DFT results

Task: estimate the GW (G0W0@PBE) result for ZrSSe [P3m1, #156].
Answer: theoretical minimum direct band gap 2.065 eV